Q: What does PET-OMat-S (machine-learned potential) give for Ag₅PdAl₉ (space group R3, #146) (biaxially strained by +1.2% in the (101̄0) plane)?
A: The ΔE vs. the undeformed cell is 1.955 meV per atom and the mean in-plane stress σ_∥ (positive = tensile) is 1.468 GPa.

Task: estimate the DFT-PBEsol result for MnPt3Ni4 (space group P4/mmm) (+1% biaxial strain in the (001) plane, other dimensions held) (remark: not the ground state).
Answer: ΔE vs. the undeformed cell 3.556 meV per atom and mean in-plane stress σ_∥ (positive = tensile) 4.769 GPa

Q: What does DFT-r2SCAN give for ordered PbSe₀.₅S₀.₅ (space group P4/mmm, #123) (shear strain of +1.5% between the [001] and [110] directions)?
A: The ΔE vs. the undeformed cell is 0.375 meV per atom and the shear stress σ_s is 0.286 GPa.

Task: estimate the PET-OMAD-S (machine-learned potential) result for rock salt CdO (uniaxial strain ∥ [001]: +2.25%, transverse dimensions constant).
Answer: ΔE vs. the undeformed cell 3.807 meV per atom and uniaxial normal stress (compression negative) 4.026 GPa

Q: What does PET-MAD-S 1.6 (machine-learned potential) give for GaAl₄N₂P₃ (space group R3m, #160) (biaxially strained by +1.6% in the (101̄0) plane)?
A: The ΔE vs. the undeformed cell is 5.687 meV per atom and the mean in-plane stress σ_∥ (positive = tensile) is 3.450 GPa.

Q: What does DFT-PBEsol give for Ba₃Sr₅Ti₈O₂₄ (space group P4/mmm, #123) (biaxially strained by -1.5% in the (110) plane)?
A: The ΔE vs. the undeformed cell is 7.006 meV per atom and the mean in-plane stress σ_∥ (positive = tensile) is -6.048 GPa.

Q: What does CHGNet 0.3.0 (machine-learned potential) give for 8H-SiC (space group P6₃mc, #186) (biaxially strained by -2.4% in the (112̄0) plane)?
A: The ΔE vs. the undeformed cell is 9.938 meV per atom and the mean in-plane stress σ_∥ (positive = tensile) is -7.025 GPa.

Q: What does rigid-ion Morse (force field) give for α-PbO2-type SnO₂ (biaxially strained by -3% in the (100) plane)?
A: The ΔE vs. the undeformed cell is 20.83 meV per atom and the mean in-plane stress σ_∥ (positive = tensile) is -9.702 GPa.

Q: What does vdW-DF-cx give for RbVBr₆ (space group F4̄3m, #216) (uniaxial strain ∥ [001]: +4.5%, transverse dimensions constant)?
A: The ΔE vs. the undeformed cell is 3.749 meV per atom and the uniaxial normal stress (compression negative) is 0.784 GPa.

Q: What does SevenNet-0 (machine-learned potential) give for Y6As5S (space group C2/m) (+1% biaxial strain in the (001) plane)?
A: The ΔE vs. the undeformed cell is 1.706 meV per atom and the mean in-plane stress σ_∥ (positive = tensile) is 1.109 GPa.

Task: estimate the MACE-MPA-0 (machine-learned potential) result for Zr3Ta4C7 (space group R3m) (-4.5% biaxial strain in the (0001) plane).
Answer: ΔE vs. the undeformed cell 101.7 meV per atom and mean in-plane stress σ_∥ (positive = tensile) -31.81 GPa

Q: What does MACE-MPA-0 (machine-learned potential) give for SnGeSeTe (space group R3m, #160) (biaxially strained by -1% in the (101̄0) plane)?
A: The ΔE vs. the undeformed cell is 0.749 meV per atom and the mean in-plane stress σ_∥ (positive = tensile) is -0.426 GPa.

Task: estimate the DFT-r2SCAN result for Cd5Zn2Se3Te4 (space group R3m) (+2.25% shear strain between [1-100] and [11-20]).
Answer: ΔE vs. the undeformed cell 0.944 meV per atom and shear stress σ_s 0.440 GPa

Task: estimate the WC result for A-type La₂O₃ (shear strain of +2.4% between the [0001] and [11̄00] directions).
Answer: ΔE vs. the undeformed cell 2.122 meV per atom and shear stress σ_s 1.720 GPa

Q: What does MACE-MPA-0 (machine-learned potential) give for Na5CuO2Te (space group P4/mmm) (+1.2% shear strain between [100] and [001])?
A: The ΔE vs. the undeformed cell is 0.110 meV per atom and the shear stress σ_s is 0.137 GPa.

Task: estimate the DFT-r2SCAN result for Al₂B₃P₄As (space group R3m, #160) (biaxially strained by -2% in the (0001) plane).
Answer: ΔE vs. the undeformed cell 10.74 meV per atom and mean in-plane stress σ_∥ (positive = tensile) -5.691 GPa

Task: estimate the EAM (force field) result for χ-WCo₃ (biaxially strained by +1.6% in the (101̄0) plane).
Answer: ΔE vs. the undeformed cell -55.63 meV per atom and mean in-plane stress σ_∥ (positive = tensile) -5.098 GPa

Q: What does PET-OMat-S (machine-learned potential) give for VPt4Si5 (space group P3m1) (+0.8% biaxial strain in the (0001) plane)?
A: The ΔE vs. the undeformed cell is 1.669 meV per atom and the mean in-plane stress σ_∥ (positive = tensile) is 2.011 GPa.

Q: What does GAM give for In₃B₂As₅ (space group Imm2, #44) (biaxially strained by +3% in the (100) plane, cell otherwise fixed)?
A: The ΔE vs. the undeformed cell is 18.71 meV per atom and the mean in-plane stress σ_∥ (positive = tensile) is 4.176 GPa.

Task: estimate the DFT-r2SCAN result for In₂Ga₅PSb₆ (space group R3m, #160) (+3.6% [0001] uniaxial strain).
Answer: ΔE vs. the undeformed cell 11.20 meV per atom and uniaxial normal stress (compression negative) 3.428 GPa

Task: estimate the PET-MAD-S 1.6 (machine-learned potential) result for ZrTe (space group P6̄m2, #187) (uniaxial strain ∥ [11̄00]: +3%, transverse dimensions constant).
Answer: ΔE vs. the undeformed cell 8.959 meV per atom and uniaxial normal stress (compression negative) 3.786 GPa

Task: estimate the r2SCAN+rVV10 result for C₁₆H₄Cl₄N₄ (space group P1̄, #2) (biaxially strained by -0.5% in the (001) plane).
Answer: ΔE vs. the undeformed cell 0.059 meV per atom and mean in-plane stress σ_∥ (positive = tensile) -0.129 GPa

Task: estimate the DFT-r2SCAN result for Ti₆Fe₂Co₃Ir (space group I4mm, #107) (biaxially strained by -4.5% in the (110) plane, cell otherwise fixed) (remark: doubtful).
Answer: ΔE vs. the undeformed cell 73.92 meV per atom and mean in-plane stress σ_∥ (positive = tensile) -21.29 GPa

Q: What does SevenNet-l3i5 (machine-learned potential) give for Sr₂Ta₂O₇ (space group Cmc2₁, #36) (+0.75% [010] uniaxial strain)?
A: The ΔE vs. the undeformed cell is 0.335 meV per atom and the uniaxial normal stress (compression negative) is 1.111 GPa.